Calculated properties

trigonal WRu₂B₅ (#156) | r²SCAN | mean atomic volume: 9.4 Å³/atom
cubic Cs₂NaAlCl₆ (#225) | r2SCAN+rVV10 | theoretical min. direct gap: 4.88 eV
triclinic lanthanum diarsenide (#1) | r2SCAN+rVV10 | volumetric mass density: 6.35 g/cm³ | formation energy ΔEcp relative to the most competing phases: 6 meV/atom | cohesive energy Ec: 4.70 eV/atom; vs experimental value: LaAs2 (high-temperature LaAs2 type (above 750 C), C2/c): density 6.389 g/cm³ (B2/b setting, gamma = 135.16 deg, X-ray diffraction)
rhombohedral Li₃H (#166) | r²SCAN | mean atomic volume: 13.9 Å³/atom
tetragonal KAuPo₂ (#127) | r2SCAN+rVV10 | wavenumber of the lowest optical phonon at the Γ point: 18 1/cm | maximum zone-center phonon frequency with LO-TO splitting: 158 1/cm
orthorhombic YScPt (#62) | PBE | formation energy per atom: -0.99 eV/atom
monoclinic Ca₂MgGaN₃ (#8) | an optimally tuned hybrid (PBE-based, with a spin-orbit correction) | theoretical Eg^dir − Eg (optimally tuned hybrid): 0.00 eV
K3Au3Sb2 (R-3m) | r2SCAN+rVV10 | wavenumber of the lowest optical phonon at the Γ point: 36 1/cm | maximum zone-center phonon frequency with LO-TO splitting: 198 1/cm
triclinic In₃PO₄ (#1) | r2SCAN with independent particles and G0W0's gap, where absorption reaches 1 per μm (remark: by direct transitions alone, 0.47 eV above the indirect gap) | E(α = 1 μm⁻¹): 1.72 eV
monoclinic LiMgCd₃P₃ (#8) | r²SCAN | theoretical bandgap energy: 0.92 eV
CaHg2Cl6 (C2/m) | DD-r2SCANH with spin-orbit coupling | DD-r2SCANH minimum direct gap minus fundamental gap: 0.00 eV
LiSrCo4P4 (P4/mmm) | PBEsol | magnetic moment: 0.00 μB/atom